Simulation summary

Calculations on monoclinic (P21/c) ZrO2 with Ho on 6.25% of the cation sites and compensating vacancies on 1.56% of the O sites (stress-free, one quasi-random Zr30Ho2O63 cell) with r2SCAN+rVV10 yield a monoclinic angle of 99.2 degrees and a volume per cation site of 35.52 Å³.

Calculations on adsorbed cyclo[CH(SiI2)CHCHCHCH] → adsorbed cyclopentadienyl + adsorbed SiI2 on ScSi(010), Sc/Si-terminated, axes c < a < b with RPBE//rev-vdW-DF2 (remark: a reactant or product has no intact minimum; further bonds break past the saddle) yield an activation barrier from the adsorbed reactant of 0.34 eV.

With ωB97X-D3(BJ), we obtain for the gas-phase ligand exchange NbF5 + BBr3 → NbBrF4 + BBr2F a reaction entropy at 298 K and 1 bar of 17.0 J/(mol K) and a zero-point contribution to the reaction enthalpy of 1.9 kJ/mol.

Calculations on Ti in an interstitial position in CdI2-type HfS2 with r2SCAN+rVV10 (remark: a lower state may be missing; the spin is unsure; the guest may have taken a host atom's site) yield a unpaired electrons (charge +4) of 0.0.

With r2SCAN+rVV10, we obtain for ZnS, layered hexagonal, buckling suppressed by constraint, Cd dopant on 25% of cation sites (stress-free, Zn36Cd12S48 SQS supercell, one configuration) (remark: the same calculation in HSE06 missed its lab check) a calculated band gap (counting any defect levels) of 1.8 eV.

With r2SCAN on HSE06 geometries, we obtain for Ge on Si's site next to S on O's site in α-quartz SiO2 in P3221 (charge +1, spin 1/2, about C1 symmetry, nucleus: O with 2 Si at 1.62 Å, 3.31 Å from the atom with the most spin) a quadrupole coupling eQVzz/h of ¹⁷O of -5.00 MHz and a net spin on the atom (in its Voronoi cell) of 0.017 electrons.

Calculations on the step Ir(acac)3* → Ir(CH3C(O)CC(CH3)O)(acac)2* + H* on the (211) face of iridium precovered by 5.5 O atoms per nm² (1.82 nm² cell, acac: acetylacetonate) with RPBE//rev-vdW-DF2 (remark: the layer rearranges into a higher form than its reference, and a lower one may exist; the search may have missed a lower arrangement of the layer; the reactant is unbound in this method, so this means little) yield an activation barrier from the adsorbed reactant of 1.20 eV.

Calculations on Ga at the Al site near the GaN(0001) interface with Al2O3 on top (2.2 Å into the amorphous Al2O3 from interface 1, the Ga face, (0001), of GaN against Al2O3, at a site bonded to 5 O, Fermi level at the VBM of GaN, against α-Ga and fcc Al) with HSE06 (remark: one site in one model; includes a wider rearrangement of the stack; a hybrid's energy for a metal is a doubtful reference; not checked against measurements) yield a formation energy (charge 0) of 2.57 eV.

With harmonic transition-state theory on r2SCAN+rVV10//rev-vdW-DF2, we obtain for the reaction Mo(CH2CHCH2)Cp(CO)2* → Mo(CH2CHCH)Cp(CO)2* + H* on Mo(110) precovered with 9.1 CO per nm² (A = 1.75 nm²) (remark: the same calculation in rev-vdW-DF2 missed its lab check on clean surfaces' barriers; any barrier to entering the layer is left out; may be too fast, as any rise to the separated fragments isn't counted) a log10 of the reaction probability per collision from the gas (300 °C, if the layer doesn't block it) of 0.0.

Calculations on the reaction CH3(g) + H* → CH4(g) (abstraction by a radical) at a surface Ge atom next to Si on H:Si(001)-2×1 (simulation cell of area 2.36 nm²) with r2SCAN+rVV10 (remark: its k-points omit Γ, so the gap may be too wide) yield a lowest unoccupied level of the slab (after the step, with any gaseous product gone, relative to vacuum) of -4.07 eV.

With HSE06, we obtain for the complex formed by C replacing O and F replacing O in ferroelectric orthorhombic HfO2 (charge 0, spin 1/2, on the O site with 3 Hf at a mean 2.10 Å and the O site with 4 Hf at a mean 2.18 Å, about C1 symmetry, nucleus: Hf with 6 O at 2.04 to 2.29 Å and 1 C at 2.23 Å, 2.23 Å from the atom with the most spin) (remark: this charge is never the stable one; the electron may be partly the host's own) a net spin on the atom (in its Voronoi cell) of 0.051 electrons, a net s spin on the atom (in its PAW sphere) of 0.001 electrons, a net p spin on the atom (in its PAW sphere) of 0.003 electrons and a net d spin on the atom (in its PAW sphere) of 0.044 electrons.

Calculations on the complex formed by Be replacing Si and Ga replacing Si in 4H-SiC in P63mc, no. 186 (lowest-energy configuration for each charge state) with HSE06 (remark: the spin is unsure; not checked against measurements) yield a lowest principal value of the elastic dipole (positive if it expands the crystal) (charge 0) of -5.1 eV, a middle principal value of the elastic dipole (positive if it expands the crystal) (charge 0) of 7.7 eV and a highest principal value of the elastic dipole (positive if it expands the crystal) (charge 0) of 12.7 eV.